First-principles data

Bi4Sb4Se3STe8, nanosheet
functional: DFT-PBEsol
remark: doubtful: the cell and its end members may not have kept one structure
E_mix (reference: BiSbSeTe2 and BiSbSTe2 sheets of the same type): -0.053 meV per atom